With one-shot HSE06 on r²SCAN+rVV10 orbitals and geometries, we obtain for a free-standing (010) slab of polar orthorhombic (Pca21) HfO2 with 6 cation layers (P ∥ c, 2 × (O → 2 F) per face, 26 Å² cell) (remark: not checked against measurements; the bare film is only metastable; it may have no barrier to the lower form; only metastable) a ΔE per O → 2 F exchange vs. the bare slab (HF in, H2O out, negative if favorable) of -2.434 eV and an ionization energy shift with respect to the bare film (referenced to the bulk band edge, average of both faces) of -0.17 eV.
With LDA on r²SCAN+rVV10 geometries, we obtain for a free-standing (001) slab of polar orthorhombic (Pca21) Hf0.5Zr0.5O2 with 6 cation layers (polar axis: c, cation order: alternating Hf/Zr planes, cell: 1×2 (53 Å²), positive face: 3 F⁻ added per cell, negative face: 3 O replaced with F per cell) (remark: not checked against measurements; includes the effect of the field from its faces' net charge; it may have no barrier to the lower form; rough, as the bare film leaves this phase; only metastable) an E(modified film + released H2O) − E(bare film + consumed HF), per pair of charges added to the faces of -2.491 eV.
With r²SCAN on r²SCAN+rVV10 geometries, we obtain for a free-standing (010) slab of polar orthorhombic (Pca21) ZrO2 with 6 cation layers (bulk P along [001], H2O surface density of 3 per 27 Å² on each of the two faces) (remark: the same calculation in r2SCAN+rVV10 missed its lab check; the bare film is only metastable) a ΔE per adsorbed H2O with respect to the clean film (negative when adsorption is favored) of -1.323 eV.